DFT results

Calculations on an O atom (bonded to 3 In and 1 Ga; to 2 In and 1 Ga without the defect; 3.22 Å from the defect) at an O vacancy (charge +2; the missing O was bonded to 1 In and 2 Ga; nearest metals In at 2.3 Å, Ga at 2.5 Å, Ga at 2.9 Å, Ga at 3.1 Å and Ga at 3.3 Å) in amorphous In-Ga oxide (In:Ga = 1:5) with LAK on r2SCAN geometries (remark: such values missed their lab check; a learned potential made the glass; includes a lasting rearrangement of the glass) yield a quadrupole coupling C_Q of ¹⁷O of -3.04 MHz.